Computed values

CaYZnIn in No. 99 by r²SCAN → saturation magnetization 0.024 T, spin polarization of the density of states at the Fermi level 3 %
UO<sub>2</sub>(OH)<sub>2</sub> (uranyl hydroxide) in No. 64 by r²SCAN+rVV10 → elastic modulus c<sub>11</sub> 162 GPa, elastic modulus c<sub>12</sub> 7.9 GPa, elastic modulus c<sub>13</sub> 67.3 GPa, elastic modulus c<sub>22</sub> 139 GPa, elastic modulus c<sub>23</sub> 22.8 GPa, elastic modulus c<sub>33</sub> 105 GPa
La6Si2Te3Se in C2/m by r²SCAN+rVV10 → unscreened free-carrier plasma energy ħω_p 3.11 eV, minimum unscreened ħω_p over polarizations 2.83 eV, first (lowest) plasmon energy 0.93 eV, optical transparency window width ΔE above the plasmon 0.00 eV, solar absorptance of an opaque sample 66 %, VLT (10 nm film) 51 %
CsRhNp<sub>2</sub>S<sub>4</sub> in No. 63 by r²SCAN → ΔE<sub>f</sub> -1.66 eV per atom